Formula & Space group & System & Method & Calculated smallest direct gap [eV] \\
\hline
BiSbO4 & Cmmm & uniaxially strained by +0.8% along [001] & GLLB-SC & 2.837 \\